{"compound": "Na2AuCuSe2", "space_group": "C2/m, #12", "method": "HSE06", "calculated lowest direct band-gap energy E_dir [eV]": 1.718}
{"compound": "Ag2CdSnSTe3", "space_group": "Cm", "system": "-3% uniaxial strain along [010]", "method": "HSE06", "calculated lowest direct band-gap energy E_dir [eV]": 0.421}
{"compound": "GaAl3N2P2", "space_group": "P3m1", "system": "+4.5% biaxial strain in the (0001) plane, other dimensions held", "method": "HSE12s", "calculated lowest direct band-gap energy E_dir [eV]": 0.280}
{"compound": "MgZnCuInS4", "space_group": "I-4, #82", "system": "+2.25% shear strain between [001] and [110]", "method": "vdW-DF-cx+U", "calculated lowest direct band-gap energy E_dir [eV]": 1.572}
{"compound": "Sr2P2O2S3", "space_group": "C2/m", "method": "HSE06", "calculated lowest direct band-gap energy E_dir [eV]": 1.828}
{"compound": "ordered Mg0.75Cd0.25O", "space_group": "P-6m2, #187", "system": "on the lattice of Mg3ZnO4", "method": "revPBE0", "calculated lowest direct band-gap energy E_dir [eV]": 4.059}
{"compound": "In2Al3GaAs4P2", "space_group": "Cm, #8", "system": "at 3 GPa", "method": "DD-RSH-CAM", "calculated lowest direct band-gap energy E_dir [eV]": 1.630}
{"compound": "ordered Cs1.5K0.5LiP", "space_group": "Pm, #6", "method": "HSE06", "calculated lowest direct band-gap energy E_dir [eV]": 1.621}
{"compound": "RbPdO6Br", "space_group": "P312, #149", "system": "on the lattice of CsPdO6Br", "method": "GW (G₀W₀@HSE06)", "calculated lowest direct band-gap energy E_dir [eV]": 4.112}
{"compound": "AgHg2AlSe4", "space_group": "I-42m, #121", "method": "HSE06", "calculated lowest direct band-gap energy E_dir [eV]": 0.958}
{"compound": "SnPtS4", "space_group": "P-3m1", "system": "at 2 GPa", "method": "PBE0", "calculated lowest direct band-gap energy E_dir [eV]": 2.772}
{"compound": "ordered Ba0.75Ca0.25Se", "space_group": "P4/mmm, #123", "system": "-4.5% uniaxial strain along [110], other dimensions held", "method": "RS-DDH", "calculated lowest direct band-gap energy E_dir [eV]": 2.957}
{"compound": "AlB4N5", "space_group": "I-4", "system": "at 4 GPa", "method": "HSE06", "calculated lowest direct band-gap energy E_dir [eV]": 6.171}
{"compound": "ZrSSe", "space_group": "C2/m", "method": "optPBE-vdW", "calculated lowest direct band-gap energy E_dir [eV]": 0.590}
{"compound": "Te4As3PI4", "space_group": "P3m1, #156", "system": "+2.4% uniaxial strain along [1-100]", "method": "HSE06+D3(BJ)", "calculated lowest direct band-gap energy E_dir [eV]": 1.406}
{"compound": "YAlF6", "space_group": "Fm-3m, #225", "system": "+1.5% biaxial strain in the (001) plane", "method": "HISS", "calculated lowest direct band-gap energy E_dir [eV]": 10.53, "strain-induced change in total energy [meV/atom]": 5.757, "half-trace of the in-plane stress tensor (compression negative) [GPa]": 3.786}
{"compound": "SnSiO4", "space_group": "I-4", "system": "at 7.5 GPa", "method": "PBEsol+D3(BJ)", "calculated lowest direct band-gap energy E_dir [eV]": 2.996}
{"compound": "RbY2TlSe4", "space_group": "P-6m2, #187", "method": "DD-r2SCANH", "calculated lowest direct band-gap energy E_dir [eV]": 3.836}
{"compound": "Ca2FeWO6", "space_group": "Fm-3m, #225", "method": "HSE06", "remark": "doubtful", "calculated lowest direct band-gap energy E_dir [eV]": 2.923}
{"compound": "ZnSiS3", "space_group": "R-3", "method": "HSE06+D3", "calculated lowest direct band-gap energy E_dir [eV]": 2.899}
{"compound": "ThTlInF6", "space_group": "P-6, #174", "method": "DD-PBE0", "calculated lowest direct band-gap energy E_dir [eV]": 4.342}
{"compound": "BaMgAsBr", "space_group": "P4/nmm, #129", "system": "-2% biaxial strain in the (110) plane", "method": "HSE06", "calculated lowest direct band-gap energy E_dir [eV]": 1.919, "strain-induced change in total energy [meV/atom]": 5.393, "half-trace of the in-plane stress tensor (compression negative) [GPa]": -1.519}
{"compound": "In3AlAs2P2", "space_group": "Fmm2", "method": "r2SCAN", "calculated lowest direct band-gap energy E_dir [eV]": 1.102}
{"compound": "AgCdVSO3", "space_group": "P1, #1", "method": "r2SCANh", "calculated lowest direct band-gap energy E_dir [eV]": 3.090}